Simulation summary

With GGA-PBE, we obtain for neutral As on the In site (As(In)) in rhombohedral AlAsInP (space group R3m) (28-atom cell, chemical potentials of the pure elements) a formation energy of 1.28 eV.